DFT results

compound  space group  case  functional  remark  result
hexagonal NiPdP  P-62m  cell and coordinates from the r²SCAN meta-GGA  PBEsol + Boltzmann transport with a constant mean free path  not checked against measurements  three-axis average of the transverse orbital MR at a field-mean free path product of 100 T nm 2.0 %; three-axis average of the transverse orbital MR at a field-mean free path product of 1000 T nm 52 %; orbital Δρ_∥/ρ_0 averaged over three axes at Bℓ = 100 T·nm 1.0 %; orbital Δρ_∥/ρ_0 averaged over three axes at Bℓ = 1000 T·nm 19 %
a single W adatom on one layer of pseudomorphic Re on Ru(0001)  -  -  DFT-PBEsol  not checked against measurements; the added element's arrangement is assumed  lowest hopping diffusion barrier 0.533 eV